Compound & Space group & Functional & Volume-specific absorption cross-section σ_abs/V of a small sphere in H₂O (400–700 nm) [μm²/μm³] & Volume-specific absorption cross-section σ_abs/V of a small sphere in H₂O (700–1350 nm) [μm²/μm³] \\
\hline
tetragonal Ti-Fe-Co compound Ti4FeCo5 & P4/mmm & r2SCAN meta-GGA & 8.3 & 4.9 \\
tetragonal V-Fe-Zn compound V2Fe3Zn & P4/mmm & r2SCAN meta-GGA & 11 & 3.4 \\
hexagonal Hf-Ni-Pd-Al compound Hf3NiPd2Al3 & P-62m & r2SCAN meta-GGA & 13 & 3.8 \\
TiPt2Zn3 & C2/m & r2SCAN meta-GGA & 10 & 4.0 \\
rhombohedral Ca3Au8Sb (calcium gold antimonide) & R3m & r2SCAN meta-GGA & 20 & 4.3 \\
monoclinic Sr3Cu4Si2 (strontium copper silicide) & C2/m & r2SCAN meta-GGA & 25 & 5.5 \\
Sc4TcTl3 & P4/mmm & r2SCAN meta-GGA & 12 & 5.2 \\
hexagonal Y-Ir-Au-Zn compound Y3IrAu2Zn3 & P-62m & r2SCAN meta-GGA & 22 & 5.6 \\